## orthorhombic Nb2WCN2 in Amm2, #38
PET-OMat-S (machine-learned potential) results
isotropic shear modulus μ (Hill approximation): 221.7 GPa
E_VRH: 543.9 GPa
polycrystalline Poisson's ratio ν (Hill average): 0.227
polycrystalline longitudinal elastic wave velocity vl: 7.788 km/s
transverse acoustic velocity vT in polycrystalline form: 4.630 km/s
Debye temperature from elastic constants: 687.0 K

## hexagonal ZnCaOTe in P63mc, #186
PET-OMAD-S (machine-learned potential) results
isotropic shear modulus μ (Hill approximation): 30.14 GPa
E_VRH: 77.01 GPa
C11: 111.6 GPa
C12: 47.55 GPa
C13: 30.27 GPa
C33: 87.57 GPa

## InTi2C MAX phase, ε_biax = +3.6% in the (10-10) plane, all other strains zero
GGA-PBEsol results
intrinsic resistivity at 300 K: 15 μΩ·cm
lab value: unstrained InTi2C (P63/mmc): resistivity 20 μΩ cm (300 K)

## tetragonal AgRh2Ge in P4/mmm, #123
PET-OMat-S (machine-learned potential) results
atomic volume: 15 Å³/atom

## monoclinic CuAuRb2S2 in C2/m, #12
GGA-PBEsol results
minimum optical phonon frequency ω_min at the Γ point (imaginary modes negative): 37.22 cm⁻¹
mean electronic dielectric constant ε∞: 4.846
directionally averaged long-wavelength refractive index: 2.201

## monoclinic GaAlTe3 in Cc, #9, (100) biaxial strain, ε = +2%
mTASK results
theoretical bandgap: 1.4 eV

## tetragonal Ir2TaScCa in I-4m2, #119
GGA-PBEsol results
C33: 212.7 GPa
C44: 33.89 GPa
Drude ħω_p (rms average over x, y and z): 2.756 eV
basal-plane Drude plasma energy ħω_p: 2.542 eV
free-carrier plasma energy in the c direction: 3.139 eV
ρ0λ averaged over transport directions: 21.04 10⁻¹⁶ Ω m²

## rhombohedral Zn2CaSi in R-3m, #166
GGA-PBEsol results
remark: without LO-TO splitting
highest phonon wavenumber at q = 0 (without LO–TO splitting): 296 cm⁻¹

## trigonal BiIn4 in P-3m1, #164, uniaxial ε_[1-100] = +1.6%, ε⊥ = 0
r²SCAN results
DOS within ~0.2 eV of EF: 0.418 states/eV per atom
energy relative to the unstrained structure: 1.108 meV per atom
uniaxial stress (tension positive): 0.788 GPa

## cubic InCu4La in F-43m, #216, (001) biaxial strain, ε = -1%
r2SCAN+D3(BJ) results
atomic volume: 16 Å³/atom

## tetragonal GaPdMg5 in P4/mmm, #123
PET-MAD-S 1.6 (machine-learned potential) results
atomic volume: 20 Å³/atom

## orthorhombic CuIrWV in Pmmm, #47
HSE results
formation enthalpy: -0.1 eV/atom